First-principles data

Calculations on glassy Ga0.36In0.33Sn0.31Ox with r²SCAN with HSE06's shift (remark: a learned potential made the glass) yield a n at 633 nm of 2.031.
Calculations on amorphous Zn65Zr28Ga7 oxide with r²SCAN with HSE06's shift (remark: a learned potential made the glass) yield a n at 633 nm of 2.063.